At the optB88-vdW//rev-vdW-DF2 level, the reaction AlI3* → AlI2* + I* on Al/Sc-terminated Al3Sc(111) precovered with 2.5 Me-amd per nm² (2.03 nm² cell, Me-amd: N,N'-dimethylacetamidinate) (remark: the same calculation in rev-vdW-DF2 missed its lab check on clean surfaces' barriers; an adsorbed state may be short-lived; it may split as it lands) shows an activation barrier from the adsorbed reactant of 0.18 eV.
According to HSE, the Au_Si-Sb_Si associate in silicon (Si) (charge -1, spin 1/2, about Cs symmetry, nucleus: Si with 3 Si at 2.32 to 2.37 Å and 1 Au at 2.37 Å, 2.37 Å from the atom with the most spin, mean of 2 alike) (remark: the isotropic part lacks core polarization) has an isotropic ²⁹Si hyperfine coupling a of -109 MHz and an axial ²⁹Si hyperfine coupling b (A∥ = a + 2b) of -21.8 MHz.
At the r²SCAN+rVV10 level, Ca-doped monoclinic Hf0.75Zr0.25O2 (P21/c) with Ca on 6.25% of cation sites and charge-compensating vacancies on 3.12% of O sites (zero pressure, one Hf23Zr7Ca2O62 SQS) shows a density of 8.686 g/cm³ and an effective polar phonon frequency of 342 cm-1.
According to HSE06 on r²SCAN geometries, an O atom (bonded to 1 In, 1 Ga and 2 Zn; 3.12 Å from the defect) at an O vacancy holding one H (charge +1; as H on metal; the missing O was bonded to 3 In and 1 Zn; nearest metals In at 2.2 Å, In at 2.5 Å, Zn at 2.5 Å, In at 2.5 Å and In at 3.0 Å) in amorphous In-Ga-Zn-O (In:Ga:Zn = 1:3:6) (remark: such values missed their lab check; a learned potential made the glass) has a quadrupole coupling C_Q of ¹⁷O of 1.77 MHz.
According to BEEF-vdW on rev-vdW-DF2 geometries, an ordered monolayer of the amine C6H7N (R-NH2 → RNH2*, R = phenyl) on bare tetragonal SrTiO3(001), TiO2-ended (remark: this kind of calculation missed its lab check; at one density or more, not every molecule is bonded to the surface) has a packing density with the lowest energy per molecule (out of 2.2, 3.3 and 4.95) of 2.20 molecules/nm².
At the GGA-PBEsol level, ordered Pb-for-Mo substitution (1 per 16 Mo sites) in molybdenum (Mo) (#229) (neutral Mo15Pb supercell, space group Pm-3m) shows a mean lattice constant a (of the host's cell) of 3.158 Å.
At the rev-vdW-DF2 level, the band of the antisymmetric Hf-O stretch of OH bonded to two Hf (mixed with the symmetric Hf-O stretch of OH bonded to two Hf; bend of OH bonded to two Hf; 4 modes per cell) on hydroxylated m-HfO2(001) (7.6 μ-OH per nm²) (cell covering 1.1 square nanometres) (remark: not checked against measurements; less sure, as it couples to atoms that were held) shows an infrared intensity (per cell, field normal to the surface) of 0.9 km/mol.
At the r²SCAN+rVV10 level, the band of the N-C stretch of CH3 bonded to N (mixed with the N-C stretch of CH2 bonded to C and N; one mode per cell) at the reacting site after the step O-H* + (O)2Hf(NEtMe)2* → (O)3Hf(NEtMe)* + HNEtMe (earlier: Hf(NEtMe)4 binds at O-H and loses NEtMe as HNEtMe, then the grafted group loses NEtMe as HNEtMe to another O-H) on amorphous SiO2 with 4.1 OH per nm² (1.5 nm² cell) (remark: such values missed their lab check in r2SCAN+rVV10; one small patch, and a learned potential made the glass; the product may have lower forms) shows a harmonic wavenumber of 1168 cm-1.
At the LAK on r²SCAN geometries level, a Ga atom (neighbours O at 1.85, 1.88 and 1.92 Å; H at 1.93 Å; nearest metal Ga at 2.59 Å; 1.86 Å from the defect) with the most spin in its sphere at an O vacancy holding one H (charge 0; as H on metal; the missing O was bonded to 3 Ga; nearest metals Ga at 1.7 Å, Ga at 1.9 Å, Ga at 2.2 Å, Ga at 3.0 Å and Zn at 3.4 Å) in non-crystalline InGaZnO4 formed by cooling at 3 kelvin per picosecond (remark: a learned potential made the glass; this form is never the stable one in HSE06) shows a net s spin on the atom (in its PAW sphere) of 0.075 electrons, a net p spin on the atom (in its PAW sphere) of 0.076 electrons and a net d spin on the atom (in its PAW sphere) of 0.012 electrons.
At the r²SCAN+rVV10 level, the 4-cation-layer rutile (P42/mnm) GeO2(110) slab in vacuum (1 added O per 36 Å² on each face, bound as peroxide, 2×1 supercell) (remark: not checked against measurements; rough) shows an energy of a triplet state above the singlet of 3.1 eV.
According to HSE, Tc_Si in β-silicon nitride (total spin moment of 1 μB in the -2 charge state and 0 μB in the -3 charge state, with a metastable structure in the -3 charge state) (remark: one charge is never the lowest (negative U)) has a mass-weighted displacement ΔQ between the charge states (-2/-3) of 3.28 amu^½ Å and a largest displacement of an atom between the charge states (-2/-3) of 0.30 Å.
According to HSE, nitrogen vacancy near the a-Al2O3/a-Si3N4 interface (interface 2, depth 1.2 Å into a-Si3N4, 3 silicon neighbors) (remark: one site in one model; shallow levels aren't counted; the defect moves or rebonds away from this site) has a stable charge with the Fermi level at the VBM of amorphous Si3N4 of 1 e and a stable charge with the Fermi level at the CBM of amorphous Si3N4 of -1 e.
According to r²SCAN, Fe hopping between interstitial positions in AlN2Ti (#141) (atomically ordered alloy) has a Bader charge of Fe (in the lowest state) of -0.31 e, a magnetic moment of Fe (in the lowest state) of 1.06 μB, a relaxation volume (in the lowest state) of 18.7 Å³, a shortest Fe-N distance (in the lowest state) of 1.83 Å, a shortest Fe-Al distance (in the lowest state) of 2.10 Å and a shortest Fe-Ti distance (in the lowest state) of 2.25 Å.
According to r²SCAN, a Zn atom (bonded to 4 O; 3.83 Å from the defect) at an O vacancy (charge +2; the missing O was bonded to 1 In, 1 Ga and 2 Zn; nearest metals Zn at 2.1 Å, Zn at 2.3 Å, In at 2.4 Å, Ga at 2.4 Å and Zn at 3.3 Å) in amorphous In-Ga-Zn-O (In:Ga:Zn = 2:1:3) (remark: not checked against measurements; a learned potential made the glass; without the cell's charged background, about 0.2 eV higher per unit of positive charge; with the core hole its sign may differ) has an initial-state Zn 1s binding-energy shift (relative to its element's mean in the defect-free film) of 0.42 eV and an initial-state Zn 1s binding-energy shift (relative to the same atom without the defect) of 0.16 eV.
According to PBE0-D3(BJ)/SMD//B3LYP-D4, the cleavage of the Ta–O bond by aqueous HF2⁻ in the TaO(OH)2-OTaO(OH)2 cluster model of Ta2O5 (no further explicit waters, etchant at 1 mol/L, a path on which the metal first binds the new group) (remark: this method missed its lab check; in ωB97M-V/SMD it lies below a neighboring minimum, so is no barrier from that side; includes the metal's uptake of water; the metal may hold too few waters; with so few waters the separated reactants lie too high, so the etchant seems too reactive; forms with a further bridge, which can be much lower, were left out) has a Gibbs energy of the second transition state relative to the separated reactants (Ta-F forms and H transfer, 25 °C) of -40.3 kJ/mol.
At the r²SCAN on HSE06 geometries level, the Li_Al-Sc_Al associate in aluminum nitride (AlN) (charge +1, spin 3/2, about Cs symmetry, nucleus: N with 2 Al at 1.86 Å, 1 Li at 1.99 Å and 1 Sc at 2.03 Å, 3.28 Å from the atom with the most spin) (remark: in a test radical the isotropic part was over 25% off the all-electron value) shows an isotropic ¹⁴N hyperfine coupling a of 8.48 MHz and an axial ¹⁴N hyperfine coupling b (A∥ = a + 2b) of 3.35 MHz.